{"formula": "Tl2SiSe3", "sg": "#2", "xc": "r2SCAN+rVV10", "average volume of thallium atoms by Bader partitioning [Å3]": 31.1, "average volume of silicon atoms by Bader partitioning [Å3]": 8.3, "average volume of selenium atoms by Bader partitioning [Å3]": 33.6}